formula; symmetry; system; method; remark; result
CH3C(CH3)OH adsorbed on the Ni (111) facet; -; -; optB88-vdW//rev-vdW-DF2; the same calculation in rev-vdW-DF2 missed its lab check; E_form (ref. CH4(g), H2O(g), H2(g)) 2.00 eV
regular Si-O bonding site near the all-amorphous interface of La2O3 on SiO2; -; 2.7 Å into the amorphous SiO2 from interface 1, total charge 0, reaction: Si-O + H2O → Si-OH + H-O; r2SCAN meta-GGA; "one path at one site in one model; not checked against measurements"; "ΔEIS vs. neutral site + H2O(g) 0.64 eV; energy change from the isolated neutral site and gaseous H2O to the final state -0.95 eV"
the gas-phase dissociative ionization e⁻ + SiH3(NEtMe) → SiH2(NEtMe)⁺ + H + 2 e⁻; -; -; r2SCAN-D4//ωB97X-D3(BJ); not checked against measurements; thermodynamic threshold (T = 0 K) 9.89 eV
amorphous HfO2 film on amorphous InGaZn4O7; -; model's 2 O atoms bonded to two Zn and one In in the amorphous InGaZn4O7 in a stack; PBEsol on HSE06 geometries; "atoms' shifts narrowly missed their lab check; one small model of the interface"; "mean initial-state O 1s binding energy shift relative to the average in the amorphous InGaZn4O7 interior -0.58 eV; lowest value of the initial-state O 1s core-level shift (CLS) with the mean line inside the a-InGaZn4O7 layer taken as zero -0.88 eV; max. initial-state O 1s BE shift (vs. mean BE inside the a-InGaZn4O7) -0.28 eV"
gas-phase ion-pair formation e⁻ + SnHMe3 → SnMe3⁺ + H⁻ + e⁻; -; -; PBE0-D3(BJ)//ωB97X-D3(BJ); not checked against measurements; thermodynamic threshold (T = 0 K) 8.83 eV
pristine Cu(111); -; ordered monolayer of the phosphonic acid C12H11O3P (R-PO(OH)2 → RPO3H* + ½ H2, R = biphenyl-4-yl), 5.21 molecules per nm², 2 per cell; BEEF-vdW on rev-vdW-DF2 geometries; "this kind of calculation missed its lab check; such changes were mostly too negative"; work function shift relative to the uncoated surface -1.21 eV
SiH3N(CH3)2 + H → SiH3N(CH2)(CH3) + H2 abstraction transition state in the gas phase; -; doublet path; ωB97X-D3(BJ); -; "breaking C–H bond length 1.29 Å; Mayer bond order for the C-H bond being cleaved 0.58; incipient H–H bond length 1.03 Å; Mayer bond-order index for the developing H-H bond 0.40"
a-InGaZnO (In:Ga:Zn = 1:1:2); -; "Zn atom (bonded to 4 O; 3.52 Å from the defect) at interstitial H (charge -1; as H on metal; nearest metals Zn at 1.6 Å, Zn at 1.9 Å, Zn at 2.6 Å, Ga at 2.8 Å and Zn at 3.2 Å)"; LAK on r2SCAN geometries; "such values missed their lab check; a learned potential made the glass; usually not the lowest form at this charge"; ⁶⁷Zn NMR quadrupolar coupling parameter C_Q 26.9 MHz
the reaction NiCp2* → Ni(cyclo[CCHCHCHCH])(Cp)* + H* on Ni-terminated δ-Ni2Si(100) (axes b < a < c); -; -; RPBE//rev-vdW-DF2; this method puts whole depositions too far uphill; ΔE of reaction with adsorbates at infinite separation -1.34 eV
wurtzite-type GaN with scandium substituted on 8.33% of the cation sites; -; (0001) film at -3% biaxial strain, one quasi-random Ga44Sc4N48 cell; DFT (PBEsol); not checked against measurements; "a-axis lattice constant 3.114 Å; c lattice parameter 5.293 Å"
rhenium (Re); P6_3/mmc; vacancy-mediated Ag diffusion, on Re's site, paired with a vacancy of Re; r2SCAN meta-GGA; -; "Bader charge on Ag in the most stable configuration -0.33 e; magnetic moment of Ag in the lowest-energy state 0.0 μ_B; relaxation volume in the lowest-energy state -3.5 Å^3; shortest Ag-Re distance in the lowest-energy state 2.73 Å"
conversion of Ta(NH2)F4* + H* to Ta(NH2)F3* + HF* on the N termination of ε-TaN(10-11); -; -; harmonic transition-state theory on rev-vdW-DF2; "this method missed its lab check on barriers; a reactant or product has no intact minimum"; "200 °C forward rate constant per site at unit coverages, log10(k/s⁻¹) -12.0; 300 °C forward rate constant per site at unit coverages, log10(k/s⁻¹) -7.5; 400 °C forward rate constant per site at unit coverages, log10(k/s⁻¹) -4.4"